First-principles data

At the r²SCAN level, Au₈Pd₃ (C2/m, no. 12) shows an a-axis lattice constant of 9.045 angstrom, a b-axis lattice constant of 4.077 angstrom, a unit-cell edge length c of 10.39 angstrom, a ρ of 17.04 g cm⁻³, a mean NN distance of 2.858 angstrom and a cell angle beta (conventional cell) of 105.4 degrees.
According to AM05, Ir₂FeMo (Pmmm, no. 47) (remark: not the ground state) has a cell volume per atom of 13.6 A^3/atom.
At the r²SCAN level, Zr₅B₄ (R3̄m, no. 166) shows a calculated energy gap of 0.00 eV.
According to GGA-PBEsol, MoRu2Al6 (Fmmm) (+0.5% biaxial strain in the (001) plane) has a cell volume per atom of 14.3 A^3/atom.
At the HSE06 level, tungsten digermanide (I4/mmm, no. 139) ((001) plane strained biaxially by +2.4%) shows a calculated energy gap of 0.00 eV.
According to r²SCAN, HfMoSi2C4 (P3m1) has an electronic DOS in a window of about ±0.2 eV centered on the Fermi energy of 0.252 states/eV per atom, a G_Hill of 58.68 GPa, an aggregate Young's modulus Y (VRH) of 160.0 GPa, a C11 of 330.0 GPa, a C12 of 121.7 GPa and a C13 of 121.4 GPa.
According to r²SCAN, In₃NiAg₄ (P2/m, no. 10) (+3% equibiaxial strain in (100), other strain components zero) has an electronic DOS in a window of about ±0.2 eV centered on the Fermi energy of 0.344 states/eV per atom.
According to SevenNet-l3i5 (machine-learned potential), TcBa₂Se₄ (I4/mmm, no. 139) (remark: doubtful: it relaxed to a cell whose proportions differ from the given one's by over 8%) has a G_Hill of 12.03 GPa, an aggregate Young's modulus Y (VRH) of 32.67 GPa, a C11 of 60.95 GPa, a C12 of 27.75 GPa, a C13 of 21.44 GPa and a C33 of 83.22 GPa.
At the GW (G0W0@HSE06) level, Na4AlGa3O8 (P1) (on the lattice of Cu4AlGa3O8) shows a calculated energy gap of 6.78 eV.
According to HSE06, HfZrTi2As2 (I4mm) has an electronic DOS in a window of about ±0.4 eV centered on the Fermi energy of 0.415 states/eV per atom.
According to GGA-PBEsol, Mn₂Ca₃N₄ (C2/m, no. 12) (spin-polarized, FM) has an a-axis lattice constant of 10.88 angstrom, a b-axis lattice constant of 3.290 angstrom, a ρ of 4.111 g cm⁻³, a mean NN distance of 1.993 angstrom and a cell angle beta (conventional cell) of 128.1 degrees.
According to TASK, ordered In₀.₅Ga₀.₅S (P3m1, no. 156) has a me* of 0.28 mₑ.
At the PET-OMat-S (machine-learned potential) level, AlFeNbMg (F4̄3m, no. 216) (at the lattice parameters of MgNbRuAl) shows a G_Hill of 42.61 GPa, an aggregate Young's modulus Y (VRH) of 113.0 GPa, a C11 of 154.2 GPa, a C12 of 85.35 GPa, a C44 of 49.16 GPa and a νH of 0.326.
According to HSE06, ordered In₀.₇₅Al₀.₂₅As₀.₅Sb₀.₅ (P4̄m2, no. 115) (ε_[100] = +1.2%, uniaxial) has a calculated Eg^dir of 0.501 eV.
According to r²SCAN+D3(BJ), TaTe2 (R-3m) has an electronic DOS in a window of about ±0.2 eV centered on the Fermi energy of 0.587 states/eV per atom, a G_Hill of 23.97 GPa, an aggregate Young's modulus Y (VRH) of 58.51 GPa, a C11 of 106.3 GPa, a C12 of 20.29 GPa and a C13 of 12.52 GPa.
According to r²SCAN, Pb3ZnS4 (P4/mmm) has a cell volume per atom of 24.7 A^3/atom.
At the SCAN+rVV10 level, Cr₂CdSrO₈ (I4̄m2, no. 119) shows a ΔEf of -2.07 eV atom⁻¹.
At the PBE0-1/3 level, Pd₂BaS₄ (P2₁/m, no. 11) ((001) plane strained biaxially by +1.6%) shows a calculated energy gap of 3.10 eV.
According to HSE03+SOC, CuBaSO (Pmmm, no. 47) (ε_[001] = +0.75%, uniaxial) has a cell volume per atom of 20.2 A^3/atom.
At the r²SCAN level, Sn2Ge2SeSTe2 (Pm) (at 1 GPa) shows a calculated energy gap of 0.40 eV.
At the GGA-PBEsol level, InGeP (R3m) shows a ΔEf of 0.04 eV atom⁻¹.
According to PET-OMAD-S+D3(BJ) (machine-learned potential), C₆H₄BCl₃N₂Se (C2/m, no. 12) (external pressure of 1.5 GPa) (remark: without LO-TO splitting) has an ω_max(Γ) of 3174 1/cm.
At the PET-OMat-S (machine-learned potential) level, Zn₂Pd₈P (C2/m, no. 12) shows a G_Hill of 31.58 GPa, an aggregate Young's modulus Y (VRH) of 88.31 GPa, a νH of 0.398, an aggregate compressional wave velocity VP of 4.296 km s⁻¹, a transverse wave speed cT in a polycrystalline solid of 1.766 km s⁻¹ and a Debye temperature from elastic constants of 240.7 K.
According to HSE06, RaPtCl6 (R-3m) (-0.75% biaxial strain in the (0001) plane) has an a-axis lattice constant of 9.626 angstrom, a unit-cell edge length c of 8.179 angstrom, a ρ of 4.811 g cm⁻³, a mean NN distance of 2.440 angstrom, a d_min(Pt–first shell) of 2.318 angstrom and a first-shell Pt bond distance (max.) of 2.318 angstrom.